Computed values

K3P (P63/mmc), (0001) surface, 4.9 Å film
functional: PBE0@PBE
ionisation energy: 2.8 eV